Calculated properties

[r2SCAN+rVV10] Bi3AsSe3 (P21/m): average Bader charge of Bi = 1.00 e, average Bader charge of As = -0.78 e, average Bader charge of Se = -0.74 e
[r²SCAN] Ga2Au4TiSc (P4/mmm, #123): ε_1 at 633 nm = -7.4, ε″(633 nm) = 19
[r2SCAN+rVV10] LiCa2LaTe4 (P2/m): m*_DOS (electrons) = 0.68 m_0, N_C (300 K) = 1.4e+19 cm⁻³, energy difference between the first and second conduction bands = 1.36 eV, effective mass of holes = 0.75 m_0, valence-band density-of-states effective mass = 0.92 m_0, effective density of states in the valence band at room temperature = 2.2e+19 cm⁻³
[r2SCAN + SOC] YSeF (R-3m): spin splitting ΔE_VB = 0.00 meV, VB spin-splitting coefficient α = 0.00 eV Å, conduction-electron spin splitting = 0.00 meV, CB spin-splitting coefficient α = 0.00 eV Å
[r²SCAN] IrRu3Ti4 (Pmmm, #47): formation enthalpy = -0.9 eV/atom
[r²SCAN] K2Li2CeO4 (C2/m): m*_DOS (electrons) = 20 m_0, N_C (300 K) = 2.2e+21 cm⁻³, energy difference between the first and second conduction bands = 0.20 eV, effective mass of holes = 4.4 m_0, valence-band density-of-states effective mass = 7.3 m_0, effective density of states in the valence band at room temperature = 4.9e+20 cm⁻³
[r²SCAN] Rh4NiCa2As3 (P-4m2, #115): average Bader charge of Ca = 1.43 e, average Bader charge of Ni = 0.03 e, average Bader charge of Rh = -0.51 e, average Bader charge of As = -0.28 e
[r²SCAN] AuPdSr (Imma, #74): number of electrons in occupied 4d states per Pd atom = 9.6, occupied Pd 4d band center relative to the Fermi level = -2.75 eV, number of electrons in occupied 5d states per Au atom = 9.8, occupied Au 5d band center relative to the Fermi level = -4.91 eV
[r²SCAN] Sn2Sc2BaO (P4/mmm, #123): resistivity–mean free path product along the worst axis = 51.2 ×10⁻¹⁶ Ω m²
[r2SCAN+U] Ba3MnSb2O9 (P-3m1): electric field gradient V_zz at Mn = -0.95 ×10²¹ V/m², EFG asymmetry parameter η at the Mn site = 0.06, modulus of the manganese nuclear quadrupole coupling e²Qq/h = 7.60 MHz, maximum manganese nuclear quadrupole resonance (NQR) frequency = 2.28 MHz, electric field gradient V_zz at Sb = 5.65 ×10²¹ V/m², EFG asymmetry parameter η at the Sb site = 0.04
[r²SCAN] Ga2Rh4NiFe (P4/mmm, #123): NN Fe–Rh separation = 2.57 angstrom, NN Rh–Ga separation = 2.57 angstrom, NN Ni–Rh separation = 2.58 angstrom
[r2SCAN+rVV10] ZrY2Te4 (C2/m, #12): mean atomic volume = 31 A^3/atom
[r²SCAN] Sn5InAu4 (Immm, #71): CIELAB lightness = 88, colour parameter a* = 1, b* = 4, C*_ab = 4
[r²SCAN] FeAcN3 (C2/m, #12): minimum N–N interatomic distance = 1.20 angstrom, NN Fe–N separation = 1.70 angstrom, NN Ac–N separation = 2.63 angstrom
[r²SCAN] LaRb3O3 (Imma, #74): number of electrons in occupied 4p states per Rb atom = 5.9, mean energy of the filled rubidium 4p states measured from the valence band edge = -10.86 eV, number of electrons in occupied 5d states per La atom = 1.4, mean energy of the filled lanthanum 5d states measured from the valence band edge = -1.37 eV, number of electrons in occupied 4f states per La atom = 0.2, mean energy of the filled lanthanum 4f states measured from the valence band edge = -0.71 eV
[r²SCAN] Hf8C4ON3 (R-3m, #166): C_abs/V of a small sphere in water (400–700 nm) = 37 μm²/μm³, C_abs/V of a small sphere in water (700–1350 nm) = 4.7 μm²/μm³
[r²SCAN] Y7Ge3N2 (Cmmm, #65): unscreened Drude plasma energy = 3.29 eV, lowest bare plasma energy over all polarisations = 3.11 eV, lowest plasmon frequency = 13.28 eV, fraction of incident sunlight absorbed by an opaque specimen = 52 %, visible light transmission (VLT) through a 10 nm film = 36 %, energy width ΔE of the hyperbolic window = 0.00 eV
[r²SCAN] Dy5S7 (C2/m, #12): C11 = 135 GPa, C12 = 56.8 GPa, C13 = 61.3 GPa, C22 = 163 GPa, C23 = 46.7 GPa, C33 = 138 GPa
[r²SCAN] Hf7N8 (P-1, #2): formation enthalpy = -1.9 eV/atom
[r²SCAN] SrMnPdAs2 (I-4m2) (remark: metallic, and in good metals electrons carry most of the heat): B/G ratio = 2.41, speed of sound (longitudinal) = 3.86 km s⁻¹, v_t = 2.00 km s⁻¹, v_m = 2.24 km s⁻¹, Debye temperature = 242 K, minimum lattice thermal conductivity = 0.58 W/m-K
[r²SCAN] GaInAuCa (Cmc2_1, #36): resistivity–mean free path product along the worst axis = 30.4 ×10⁻¹⁶ Ω m²
[r2SCAN+rVV10] ordered In0.875Al0.125As (F-43m, #216): average Bader charge of In = 0.84 e, average Bader charge of Al = 2.03 e, average Bader charge of As = -0.99 e
[r2SCAN+rVV10] La4SBr5 (C2/m): g(E_F) = 0.25 per eV per atom
[r²SCAN] GaDy4SbS9 (Aea2, #41): effective hole mass parallel to a = 1.6 m_0, hole effective mass along the b axis = 2.5 m_0, hole effective mass along [001] = 6.0 m_0